Computed values

LuLiS<sub>2</sub> (space group I4<sub>1</sub>/amd, tetragonal) / r²SCAN / electronic permittivity by r2SCAN: 5.67